Calculated properties

| Formula | Case | Theory | Remark | Thermochemical threshold energy at 0 K [eV] |
|---|---|---|---|---|
| gas-phase dissociative electron attachment e⁻ + SiHEt2 → SiHEt⁻ + C2H5 | - | B2GP-PLYP-D3(BJ)//ωB97X-D3(BJ) | not checked against measurements | 1.83 |
| gas-phase ion-pair formation e⁻ + MoCl5(NHMe2) → MoCl4(NHMe2)⁺ + Cl⁻ + e⁻ | - | B2GP-PLYP-D3(BJ)//ωB97X-D3(BJ) | not checked against measurements | 6.42 |
| dissociation of an isolated GeClBr2 molecule into GeBr2 and Cl⁻ upon capture of a free electron | - | B2GP-PLYP-D3(BJ)//ωB97X-D3(BJ) | not checked against measurements | -1.50 |
| the gas-phase dissociative ionization e⁻ + SnMe(OMe)2 → SnMe(OMe) + OCH3⁺ (rearranged) + 2 e⁻ | - | r2SCAN-D4//ωB97X-D3(BJ) | not checked against measurements | 9.26 |
| gas-phase ion-pair formation e⁻ + SiH(OMe) → Si(OMe)⁺ + H⁻ + e⁻ | - | r2SCAN-D4//ωB97X-D3(BJ) | not checked against measurements | 8.73 |
| ion-pair process e⁻ + TiF4(OH2) → [TiF4]⁻ + [H2O]⁺ + e⁻ (gas phase) | - | B2GP-PLYP-D3(BJ)//ωB97X-D3(BJ) | not checked against measurements | 11.32 |
| the gas-phase ion-pair formation e⁻ + MoCl2(PMe3)2 → MoCl(PMe3)2⁺ + Cl⁻ + e⁻ | - | PBE0-D3(BJ)//ωB97X-D3(BJ) | not checked against measurements; a ground state's spin is unsure | 6.15 |
| gas-phase ion-pair formation e⁻ + Rh(acac)(C2H4)2 → Rh(acac)(C2H4)⁻ + C2H4⁺ + e⁻ | acac: acetylacetonato | ωB97M-V//ωB97X-D3(BJ) | not checked against measurements | 10.81 |
| gas-phase dissociative ionization e⁻ + SiH2(NEt2) → SiH2 + NEt2⁺ (rearranged) + 2 e⁻ | - | CCSD(T)//ωB97X-D3(BJ) | not checked against measurements | 8.05 |
| the gas-phase dissociative electron attachment e⁻ + SiH(vinyl) → Si(vinyl)⁻ + H | - | r2SCAN-D4//ωB97X-D3(BJ) | not checked against measurements | 1.74 |
| gas-phase ion-pair formation e⁻ + Al(CH2SiMe3)Cl2 → Al(CH2SiMe3)Cl⁺ (rearranged) + Cl⁻ + e⁻ | - | PBE0-D3(BJ)//ωB97X-D3(BJ) | not checked against measurements | 7.73 |
| gas-phase dissociative electron attachment e⁻ + SnMe3Cl → SnMe3⁻ + Cl | - | B2GP-PLYP-D3(BJ)//ωB97X-D3(BJ) | not checked against measurements | 2.68 |
| dissociative ionization of gaseous B(OH2) to B + H2O⁺ + 2 e⁻ by electron impact | - | ωB97M-V//ωB97X-D3(BJ) | not checked against measurements; the neutral has a lower form | 12.71 |
| gas-phase dissociative electron attachment e⁻ + InMe2(OSiH3) → InMe2 + SiH3O⁻ | - | B2GP-PLYP-D3(BJ)//ωB97X-D3(BJ) | not checked against measurements | 1.17 |
| gas-phase dissociative electron attachment e⁻ + IrCp(CO)2 → IrCp(CO)⁻ + CO | - | PBE0-D3(BJ)//ωB97X-D3(BJ) | not checked against measurements | 1.54 |
| gas-phase dissociative ionization e⁻ + TaF5(OMe2) → TaF4(OMe2) + F⁺ + 2 e⁻ | - | PBE0-D3(BJ)//ωB97X-D3(BJ) | not checked against measurements | 23.59 |
| gas-phase ion-pair formation e⁻ + SiF4(NHMe2) → SiF4⁻ + HNMe2⁺ + e⁻ | - | PBE0-D3(BJ)//ωB97X-D3(BJ) | not checked against measurements | 8.80 |
| dissociation of an isolated WF3Cl3 molecule into WF2Cl3 and F⁻ upon capture of a free electron | - | CCSD(T)//ωB97X-D3(BJ) | not checked against measurements; some of this molecule's thresholds have a large triples correction | 0.71 |
| gas-phase negative ion formation via e⁻ + ZrHCl → ZrCl⁻ + H | - | ωB97M-V//ωB97X-D3(BJ) | not checked against measurements | 2.00 |
| the gas-phase dissociative ionization e⁻ + BH2(NMe3) → BH2⁺ + NMe3 + 2 e⁻ | - | r2SCAN-D4//ωB97X-D3(BJ) | not checked against measurements | 10.29 |
| gas-phase Ga(OAc)2⁺ production via e⁻ + Ga(OAc)3 → Ga(OAc)2⁺ + OAc + 2e⁻ | - | PBE0-D3(BJ)//ωB97X-D3(BJ) | not checked against measurements | 10.78 |
| gas-phase ion-pair formation e⁻ + GaMeEt → GaEt⁺ + CH3⁻ + e⁻ | - | PBE0-D3(BJ)//ωB97X-D3(BJ) | not checked against measurements | 8.84 |
| gas-phase dissociative electron attachment e⁻ + RhCp(N2) → RhCp⁻ + N2 | - | B2GP-PLYP-D3(BJ)//ωB97X-D3(BJ) | not checked against measurements; a ground state's spin is unsure | 0.29 |
| the gas-phase ion-pair formation e⁻ + WO2I2 → WOI2⁺ + O⁻ + e⁻ | - | CCSD(T)//ωB97X-D3(BJ) | not checked against measurements; some of this molecule's thresholds have a large triples correction | 13.77 |